Rh5CuIn6 (P-3m1), (11-20) facet by r2SCAN (remark: on (11−20), nearest to Rh) → kinetic barrier to dissociative adsorption of H2 gas with the r2SCAN meta-GGA 0.06 eV
GdAg18Rh5F36 (C2/m) by r2SCAN (remark: the magnetic order is undecided) → net magnetization 0.12 μB/atom
Mg15BeSnSi15As24P8 (P1) by r2SCANh → volumetric mass density 3.40 g/cm^3, energy relative to competing phases 18 meV atom⁻¹
LaCo2Ge2 (I4/mmm) by r2SCAN → area-averaged γ of the equilibrium crystal shape (ECS) 1.25 J/m^2, equilibrium crystal shape (ECS) flatness 1.45, Wulff shape elongation 1, Wulff crystal sphericity 0.91, ΔEf (5 nm particle) -0.357 eV/atom
TiNb2O6 (P42/mnm) by r2SCAN → volumetric mass density 5.34 g/cm^3, atomisation energy per atom 6.79 eV/atom, DOS at the Fermi level 0.239 per eV per atom
Mg9Zn2O10(OH)F (R-3m), (0001) facet, against: CdTe by r2SCAN+rVV10 → ionisation energy I at the semilocal level 7.26 eV, electron affinity (semilocal DFT) 4.08 eV
Bi3AsO6 (P21/m) by r2SCAN → V/N 16.7 Å^3/atom
Bi2O(SeO3)(SeO4) (P-1) by HSE06+D3 → calculated bandgap energy 4.44 eV
Er5Rh2Te2 (Cmce), (100) facet by r2SCAN+rVV10 → E_vac − EF 3.88 eV
Ti6Ru6OsAl (R-3m) by r2SCAN → average formation energy E_f for a vacancy set 3.21 eV
CaNi2Ga (Pmma) by r2SCAN → ΔHf -0.35 eV/atom
Y5BiSb4 (I4/m) by r2SCAN → shear modulus 39 GPa, modulus of elasticity in tension 97 GPa
Ba2In2Ta2O9 (P-3m1), neutral V_In defect by r2SCAN → change in total supercell magnetisation on introducing a vacancy 0.00 μB
CaPt6Hg3B2 (P6/mmm) by r2SCAN → net magnetization 0.00 μB/atom
ordered In0.2Al0.8N (P21) by r2SCAN → ΔHf -1.31 eV/atom
KBa14GdNi16O32 (Pm) by r2SCAN+U → V/N 15.6 Å^3/atom
MgMnFeH6 (F-43m) by harmonic phonons (r2SCAN, with PBEsol+U's Born charges) → lowest optical phonon frequency ω_opt(Γ) in r2SCAN (< 0 if imaginary) -174 cm^-1, maximum Γ-point phonon frequency ω_max (r²SCAN, no non-analytic term correction) 1950 cm^-1, lowest phonon frequency at cell-doubling wave vectors from r2SCAN (negative values denote imaginary modes) -75 cm^-1, largest-magnitude imaginary frequency in the r2SCAN phonon spectrum (shown as negative, 0 if none) -174 cm^-1, r²SCAN maximum phonon frequency ω_max 1979 cm^-1
ZnV2O4(OH)2 (Pnma) by r2SCAN (remark: the magnetic order is undecided) → maximum local moment m_max 0.68 μB, saturation magnetisation μ_0M_s 0.00 T, energy of the lowest non-ferromagnetic order relative to the ferromagnetic state -18 meV per magnetic atom
PdBi (P63/mmc) by r2SCAN+rVV10 → shear modulus 27 GPa, modulus of elasticity in tension 74 GPa
Be4Zn2As2Te3 (I-4m2) by r2SCAN → compression modulus 65 GPa
Ba3Ag2Sc2O5Te2 (I4/mmm) by r2SCAN → V/N 19.7 Å^3/atom
Ac2O2Te (I4/mmm) by the study of doping limits (r2SCAN+rVV10, against HSE06's band edges) → p-type pinning level E_pin − E_VBM -0.41 eV, n-type doping limit below the conduction band minimum -1.00 eV
Nb2Co2Sn (P4/mbm) by r2SCAN → shear modulus 69 GPa, modulus of elasticity in tension 184 GPa
Zr2TiMoSi2 (P-4m2) by r2SCAN → V/N 17.2 Å^3/atom